Calculated properties

## TaGa3 in I4/mmm, +1.2% biaxial strain in the (001) plane
DFT-r2SCAN results
remark: doubtful
product of resistivity and electron mean free path along the c direction: 38.57 10⁻¹⁶ Ω m²

## alpha-tungsten carbide
LDA (VWN) results
product of resistivity and electron mean free path along the c direction: 27.04 10⁻¹⁶ Ω m²

## Ta2Co in I4/mcm, tetragonal
DFT-PBEsol results
product of resistivity and electron mean free path along the c direction: 12.53 10⁻¹⁶ Ω m²

## NaZnGe in P4/nmm, tetragonal, keeping the NaAlGe lattice
DFT-PBEsol results
product of resistivity and electron mean free path along the c direction: 32.45 10⁻¹⁶ Ω m²

## Pt2Al3 in P-3m1, trigonal, +0.5% uniaxial deformation along [0001]
DFT-PBEsol results
product of resistivity and electron mean free path along the c direction: 27.37 10⁻¹⁶ Ω m²
ΔE vs. the undeformed cell: 0.312 meV per atom
stress along the uniaxial loading direction (positive for tension): 1.270 GPa

## rutile-type iridium oxide, pressure: 3 GPa
DFT-PBEsol results
product of resistivity and electron mean free path along the c direction: 15.54 10⁻¹⁶ Ω m²

## Zn3In2 in R-3m, rhombohedral, keeping the Li3In2 lattice
DFT-PBEsol results
product of resistivity and electron mean free path along the c direction: 5.942 10⁻¹⁶ Ω m²

## epsilon-titanium hydride
DFT-r2SCAN results
product of resistivity and electron mean free path along the c direction: 14.91 10⁻¹⁶ Ω m²

## LiMg in P4/mmm, tetragonal, 1/1 SL
RPBE results
product of resistivity and electron mean free path along the c direction: 9.879 10⁻¹⁶ Ω m²

## rock-salt titanium carbide in Fm-3m, cubic, (001) in-plane biaxial strain of -1.2%
DFT-r2SCAN results
product of resistivity and electron mean free path along the c direction: 23.76 10⁻¹⁶ Ω m²
ΔE vs. the undeformed cell: 5.600 meV per atom
⟨σ_∥⟩ (tension positive): -7.615 GPa

## TaVGe in P3m1, trigonal
DFT-r2SCAN results
product of resistivity and electron mean free path along the c direction: 18.49 10⁻¹⁶ Ω m²

## D022 NbGa3, keeping the NbAl3 lattice
DFT-r2SCAN results
remark: doubtful
product of resistivity and electron mean free path along the c direction: 42.96 10⁻¹⁶ Ω m²

## AuIn2Sn in P-6m2, hexagonal
DFT-r2SCAN results
product of resistivity and electron mean free path along the c direction: 8.412 10⁻¹⁶ Ω m²

## LaAu2B2 in I4/mmm, tetragonal, keeping the LaCo2B2 lattice
DFT-PBEsol results
product of resistivity and electron mean free path along the c direction: 9.225 10⁻¹⁶ Ω m²

## Ti2Ga in P6_3/mmc, hexagonal, -4.5% equibiaxial strain in (0001), other strain components zero
DFT-PBEsol results
product of resistivity and electron mean free path along the c direction: 7.540 10⁻¹⁶ Ω m²
ΔE vs. the undeformed cell: 76.05 meV per atom
⟨σ_∥⟩ (tension positive): -19.66 GPa

## beryllium in P6_3/mmc, hexagonal, +2.4% uniaxial deformation along [0001]
DFT (LDA) results
product of resistivity and electron mean free path along the c direction: 29.26 10⁻¹⁶ Ω m²

## CaSi2Ge2 in P-3m1, on the lattice of CaAl2Ge2
DFT-PBEsol results
product of resistivity and electron mean free path along the c direction: 17.34 10⁻¹⁶ Ω m²

## LaRhSi3 in I4mm, tetragonal
DFT-PBEsol results
product of resistivity and electron mean free path along the c direction: 19.32 10⁻¹⁶ Ω m²

## Zr2VCN2 in I4mm, tetragonal, keeping the Ti2VCN2 lattice
DFT-PBEsol results
product of resistivity and electron mean free path along the c direction: 17.06 10⁻¹⁶ Ω m²

## LaIrSi3 in I4mm, tetragonal, (001) in-plane biaxial strain of +1%
DFT-PBEsol results
product of resistivity and electron mean free path along the c direction: 17.65 10⁻¹⁶ Ω m²
ΔE vs. the undeformed cell: 2.533 meV per atom
⟨σ_∥⟩ (tension positive): 2.231 GPa

## AgAl4 in I4/mmm, tetragonal
DFT-r2SCAN results
product of resistivity and electron mean free path along the c direction: 10.94 10⁻¹⁶ Ω m²

## D022 tantalum trialuminide in I4/mmm, tetragonal, pressure: 9 GPa
DFT-PBEsol results
product of resistivity and electron mean free path along the c direction: 44.13 10⁻¹⁶ Ω m²

## TiMoCu2 in P-6m2, hexagonal, keeping the TiTaCu2 lattice
DFT-r2SCAN results
product of resistivity and electron mean free path along the c direction: 9.792 10⁻¹⁶ Ω m²

## AuAg2Sb in P3m1, trigonal
DFT-PBEsol results
product of resistivity and electron mean free path along the c direction: 11.99 10⁻¹⁶ Ω m²

## cubic rhenium trioxide, (001) in-plane biaxial strain of +2.4%
rev-vdW-DF2 results
product of resistivity and electron mean free path along the c direction: 13.62 10⁻¹⁶ Ω m²
ΔE vs. the undeformed cell: 28.97 meV per atom
⟨σ_∥⟩ (tension positive): 13.86 GPa

## hcp magnesium
DFT-PBE results
product of resistivity and electron mean free path along the c direction: 8.668 10⁻¹⁶ Ω m²

## CaCu5 in P6/mmm, hexagonal, keeping the CaPd5 lattice
DFT-PBEsol results
product of resistivity and electron mean free path along the c direction: 7.214 10⁻¹⁶ Ω m²

## Nb2MoCN2 in P-6m2, hexagonal
DFT-r2SCAN results
product of resistivity and electron mean free path along the c direction: 147.7 10⁻¹⁶ Ω m²

## CuAl2-type Ta2Ni in I4/mcm, tetragonal, keeping the Ta2Si lattice
DFT-PBEsol results
product of resistivity and electron mean free path along the c direction: 10.32 10⁻¹⁶ Ω m²

## 3R-calcium disilicide, pressure: 1 GPa
DFT-PBEsol results
product of resistivity and electron mean free path along the c direction: 34.80 10⁻¹⁶ Ω m²

## CaGa2 in R-3m, rhombohedral
DFT-PBEsol results
product of resistivity and electron mean free path along the c direction: 23.07 10⁻¹⁶ Ω m²

## sodium zinc antimonide in P4/nmm, tetragonal
DFT-PBEsol results
product of resistivity and electron mean free path along the c direction: 398.8 10⁻¹⁶ Ω m²